Simulation summary

AlH(CH3)2 on the Al/Cu-terminated η2-CuAl(001) surface, with a the longest and b the shortest cell axis by detailed balance with unit sticking on rev-vdW-DF2 (remark: this method missed its lab check on binding energies) → log10 of the rate constant for desorption in s⁻¹ at 200 °C 0.3, log10 of the rate constant for desorption in s⁻¹ at 300 °C 3.4, log10 of the rate constant for desorption in s⁻¹ at 400 °C 5.5
SiBrI3 on (110)-oriented tetragonal MoSi2 with a mixed Mo/Si terminating layer by detailed balance with unit sticking on r2SCAN+rVV10//rev-vdW-DF2 (remark: the same calculation in rev-vdW-DF2 missed its lab check on binding energies) → log10 of the rate constant for desorption in s⁻¹ at 200 °C -14.2, log10 of the rate constant for desorption in s⁻¹ at 300 °C -8.7, log10 of the rate constant for desorption in s⁻¹ at 400 °C -4.9